rock salt PbS, La substitutional on Pb
functional: r2SCAN+rVV10
lanthanum Bader net charge at a total defect charge of +1: 1.90 e